Calculated properties

ωB97M-V/SMD//B3LYP-D4 run on first saddle point for oxidation of the Ge-Si bond of GeH2(SiH3)-SiH3, a cluster model of SiGe, by the HO2⁻ anion in water, 4 further explicit waters, etchant at 1 mol/L, multistep oxidation; at this point: Si-O forms finished: Ge-Si Wiberg bond order (bond to the leaving group) = 0.98, partial charge on the central Ge from IAO population analysis = 0.04 e, IAO-derived partial atomic charge on the Si being displaced = 0.48 e
rev-vdW-DF2 run on pristine m-ZrO2(-111), ordered monolayer of the carboxylic acid C13H23F3O2 (R-COOH → RCOO* + H*, R = 12,12,12-trifluorododecyl, H* on a surface anion), areal density 4.51 nm⁻², 2-molecule supercell (remark: this kind of calculation missed its lab check; such changes were mostly too negative) finished: work function shift ΔΦ on coating (vacuum-level step, excluding band bending) = 1.43 eV
binary-encounter-Bethe (BEB) theory on G0W0 levels//ωB97X-D3(BJ) run on gaseous CH3, name: methyl radical (remark: not checked against measurements) finished: 10 eV total electron ionisation (EI) cross-section = 0.0185 Å², 12 eV total electron ionisation (EI) cross-section = 0.168 Å², 15 eV total electron ionisation (EI) cross-section = 0.372 Å², 20 eV total electron ionisation (EI) cross-section = 1.11 Å², 30 eV total electron ionisation (EI) cross-section = 2.21 Å², 50 eV total electron ionisation (EI) cross-section = 3.09 Å²
harmonic transition-state theory on RPBE//rev-vdW-DF2 run on surface step Ir(PF3)* → Ir* + PF3* on the Si-terminated (011) facet of IrSi (axis convention b < a < c) at 16.5 Si/nm² precoverage, supercell area of 1.57 nm² (remark: the surface itself rearranges; the layer rearranges into a higher form than its reference, and a lower one may exist; only an estimate, as no saddle converged) finished: log10(k_1/s⁻¹), forward step, T = 200 °C = 2.7, log10(k_1/s⁻¹), forward step, T = 300 °C = 4.7, log10(k_1/s⁻¹), forward step, T = 400 °C = 6.1
HSE06 on r2SCAN geometries run on non-crystalline InGaZnO4 formed by cooling at 3 kelvin per picosecond, O atom (bonded to 1 In, 1 Ga and 2 Zn; 2.55 Å from the defect) at an O vacancy (charge +2; the missing O was bonded to 2 Ga and 2 Zn; nearest metals Ga at 2.1 Å, Zn at 2.2 Å, Zn at 2.3 Å, Ga at 2.4 Å and In at 3.4 Å) (remark: such values missed their lab check; a learned potential made the glass) finished: NQCC C_Q for ¹⁷O = -3.85 MHz
r2SCAN+rVV10 run on uncovered (0001) face of ruthenium, band of the scissor of CH2 bonded to C and Ru (mixed with the antisymmetric deformation of CH3 bonded to Pt; C-C stretch of CH2 bonded to C and Ru; one mode per cell) at the reacting site after the step Pt(MeCp)Me3 → C9H15Pt* + H* (Pt(MeCp)Me3 dissociates at a C-H bond of the ring's methyl), 1.0 nm² surface cell (remark: the product may have lower forms) finished: fraction of the band's vibrational character from the assigned motion = 52 %
ωB97M-V//r2SCAN+rVV10 run on RuCp2 adsorbed on α-cristobalite SiO2(101) with 4.9 Si-H per nm², adsorbed as the whole molecule, 0.61 per square nanometre (remark: not checked against measurements) finished: binding energy to the surface (negative if bound) = -0.53 eV
G0W0@ωB97X-D3(BJ)//ωB97X-D3(BJ) run on gaseous Ru(allyl)Br(CO)2, name: (allyl)bromodicarbonylruthenium (remark: not checked against measurements) finished: binding energy of occupied level 1, counted from the highest, with levels of like energy grouped = 8.4 eV, binding energy of occupied level 2, counted from the highest, with levels of like energy grouped = 8.9 eV, binding energy of occupied level 3, counted from the highest, with levels of like energy grouped = 9.5 eV, binding energy of occupied level 4, counted from the highest, with levels of like energy grouped = 10.3 eV, binding energy of occupied level 5, counted from the highest, with levels of like energy grouped = 10.7 eV, binding energy of occupied level 6, counted from the highest, with levels of like energy grouped = 10.8 eV
r²SCAN run on a-InGaZnO (In:Ga:Zn = 1:1:2), O atom (bonded to 1 In, 1 Ga and 2 Zn at 1.86 to 2.43 Å), melt-quench model no. 8, without defects (remark: such values missed their lab check; a learned potential made the glass) finished: NQCC C_Q for ¹⁷O = 2.96 MHz, asymmetry η_Q of the quadrupole coupling tensor = 0.65
TASK on r2SCAN+rVV10 geometries run on ferroelectric Pca2_1 HfO2(111) film sandwiched between Ru(0001) electrodes under short-circuit conditions, 6 cation planes thick, hcp Ru strained to fit the film, abrupt single-domain model, polarization counted from cubic fluorite, with 1/2 F added for each outermost cation at its top interface, polarized toward the top interface (remark: the same calculation in HSE06 missed its lab check) finished: Schottky barrier for electrons Φ_Bn (P away from the contact) = 2.69 eV, electron barrier height for polarization directed toward the interface = 2.77 eV, hole Schottky barrier height with polarization pointing away from the interface = 3.20 eV, hole injection barrier at the electrode to which the polarization points = 3.11 eV
r2SCAN+rVV10 run on single adatom of Ru on Cu(111) with one quarter of its top-layer sites taken by Cr (remark: not checked against measurements; the search for paths was incomplete; the program warned about an electronic state; functionals disagree on its spin; the added element's arrangement is assumed) finished: lowest hopping diffusion barrier = 0.057 eV, barrier for replacement of a surface-layer atom by the adatom (exchange process) = 0.752 eV
PBE0-D3(BJ)/SMD//B3LYP-D4 run on H2O2-induced Ti–N bond breaking without O–O dissociation at an oxidized titanium nitride surface in water (cluster model: Ti(OH)3-NHTi(OH)3), 1 M etchant, 3 more waters treated explicitly, bond from the metal to the incoming group forms first (remark: this method missed its lab check; includes the metal's uptake of water; the metal may hold too few waters; forms with a further bridge, which can be much lower, were left out) finished: free energy of the pre-reaction complex with respect to the isolated reactants at 25 °C = -6.0 kJ mol⁻¹, Gibbs free energy change at 25 °C from the separated reactants to transition state 1 (Ti-O bond-forming step) = -9.0 kJ mol⁻¹, G_rel of the 1st intermediate (intact bond, new metal-bound group other than H2O, T = 25 °C, referenced to separated reactants) = -15.5 kJ mol⁻¹, ΔG of TS2 vs. separated reactants (H transfer, 25 °C) = -7.3 kJ mol⁻¹, relative free energy of the bond-intact second intermediate bearing a new non-aqua ligand on the metal (25 °C, sum of isolated reactants set to zero) = -29.9 kJ mol⁻¹, TS3 free energy referenced to the free reactants (H transfer, 25 °C) = -33.7 kJ mol⁻¹
HSE06 on r2SCAN+rVV10 geometries run on gallium and vanadium co-doped ZrO2, monoclinic P21/c polymorph, 3.12% and 3.12% of cation sites respectively, 0 GPa, Zr30GaVO64 quasirandom supercell, single configuration (remark: not checked against measurements) finished: energy difference from the polar Pca2_1 phase, E − E(Pca2_1) = -57.4 meV per formula unit
optB88-vdW//rev-vdW-DF2 run on the reaction Ni(iPr-amd)2(g) + Al(CH3CH(CH2)CH3)3(g) → NiAl(s) + 2 CH3CH(CH3)NC(CH3)NC(CH3)CH3(g) + 3 CH3C(CH2)CH3(g) + 5/2 H2(g), iPr-amd: N,N'-diisopropylacetamidinate (remark: this method missed its lab check, putting depositions too far uphill) finished: ΔE_elec of reaction = 1.80 eV, ΔG_rxn (200 °C, each gas at 1 bar) = -3.10 eV, ΔG_rxn (300 °C, each gas at 1 bar) = -3.96 eV, ΔG_rxn (400 °C, each gas at 1 bar) = -4.82 eV
GGA-PBEsol run on single-layer AlGaS2Se with the α-In2Se3 structure, layer sequence S–Al–Se–Ga–S from the bottom, polar AbBaC arrangement on the lattice of the polar form, which has its tetrahedrally coordinated metal below (remark: not checked against measurements) finished: relative energy with respect to the polar structure = -14.85 meV per 5-atom cell
r2SCAN-D4//ωB97X-D3(BJ) run on gas-phase dissociative electron attachment e⁻ + CoCp(PMe3) → Co(PMe3) + Cp⁻ (remark: not checked against measurements; a ground state's spin is unsure) finished: thermochemical threshold E_th(0 K) = 2.31 eV
r2SCAN+rVV10 run on hydrogen-passivated Si0.5Ge0.5(100)-2×1 surface with a single H bonded to every dimer atom, etch step (*GeH)(*Si)2SiH + Cl2(g) → (*Si)2SiHCl + *GeHCl (Cl2 breaking the Si-Ge dimer bond), Si site, nearest neighbors before the step: H 1.49 Å, Si 2.35 Å, Si 2.36 Å, Ge 2.46 Å, bond broken: 2.46 Å, cell area: 1.22 nm² (remark: not checked against measurements; one random arrangement of the alloy) finished: adsorption energy E_ads before reaction (negative = exothermic) = -0.26 eV, ΔE_rxn (separated reactants → product, best site found) = -3.44 eV
harmonic transition-state theory on rev-vdW-DF2 run on bond scission N2O(a) → N2(a) + O(a) on Mo(110) with an ethylbenzene adlayer of 1.7 molecules/nm², 1.75 nm² cell, PhEt: ethylbenzene (remark: this method missed its lab check on clean surfaces' barriers; it may split as it lands; the layer rearranges into a higher form than its reference, and a lower one may exist; the search may have missed a lower arrangement of the layer; no saddle was found on the path) finished: log10(k_1/s⁻¹), forward step, T = 200 °C = 11.9, log10(k_1/s⁻¹), forward step, T = 300 °C = 12.2, log10(k_1/s⁻¹), forward step, T = 400 °C = 12.4
r²SCAN run on a-InGaZnO (In:Ga:Zn = 1:2:1), Ga atom (bonded to 4 O; 2.75 Å from the defect) at interstitial H (charge -1; as H on metal; nearest metals Ga at 1.6 Å, Zn at 2.6 Å, Ga at 2.8 Å, Zn at 2.9 Å and In at 3.0 Å) (remark: not checked against measurements; a learned potential made the glass; usually not the lowest form at this charge; includes a lasting rearrangement of the glass; without the cell's charged background, about 0.2 eV higher per unit of positive charge; with the core hole its sign may differ) finished: Ga 1s binding energy shift without final-state effects, relative to the Ga average in the defect-free film = -0.19 eV, initial-state Ga 1s core-level shift (CLS) from the same atom's binding energy in the pristine structure = -0.03 eV
HSE06 on r2SCAN+rVV10 geometries run on bilayer of GaSe-type GaInS2 (S-Ga-In-S from the bottom) in AbbA BccB stacking, stacking written from the bottom layer up, anion sites capitalized (remark: not checked against measurements) finished: theoretical bandgap energy = 2.33 eV
r²SCAN run on amorphous ternary oxide containing indium and gallium in a mole ratio of 3 to 1, O atom (bonded to 4 In; 3.19 Å from the defect) at an O vacancy (charge 0; the missing O was bonded to 3 In; nearest metals In at 1.6 Å, In at 2.2 Å, In at 2.6 Å, In at 2.8 Å and Ga at 3.0 Å) (remark: such values missed their lab check; a learned potential made the glass) finished: NQCC C_Q for ¹⁷O = 3.80 MHz, asymmetry η_Q of the quadrupole coupling tensor = 0.44
r2SCAN+rVV10 run on Nb/1T-ZrS2 monolayer (single adatom) (remark: may depend on the cell and k-mesh) finished: nearest-neighbour distance to S at the saddle point for the most facile hop = 2.34 Å, height h at the TS of the most favorable hop, above the top atom of the clean surface = 0.88 Å, q_Bader at the saddle point of the easiest hop = 1.14 e, size of the adatom's Hirshfeld spin moment at the activated state of the easiest hop = 1.44 Bohr magnetons
r²SCAN run on Sr/Zr co-substituted AlN in the layered hexagonal phase, kept flat, with cation-site fractions of 4.17% and 4.17%, respectively, 0 GPa, Al44Sr2Zr2N48 quasirandom supercell, single configuration (remark: not checked against measurements) finished: energy above the wurtzite phase = 246.8 meV per formula unit
r2SCAN+rVV10 run on α-AlF3(01-12) at its sixfold site, reaction Al* + F* + Ga(NMe2)3(g) → Al(NMe2)* + GaF(NMe2)2(g) at a top Al atom (originally bonded to 6 F), 1.92 nm² cell (remark: not checked against measurements) finished: reaction energy of the ligand uptake step = 0.37 eV